Compound  Symmetry  Case  Theory  Initial modulus of elasticity [GPa]
rhodium silicide (RhSi)  P2_13  B20 structure, tension along [110], transverse stresses relaxed  r²SCAN  259
barium fluoride (BaF2)  Fm-3m  CaF2-type, under uniaxial tensile stress along [110]  r²SCAN  68
IrO2  P42/mnm  rutile-type structure, in tension along [110], other stresses relaxed  r²SCAN  472
rhodium aluminide (RhAl)  Pm-3m  [110] tensile deformation with full transverse and shear relaxation  r²SCAN  305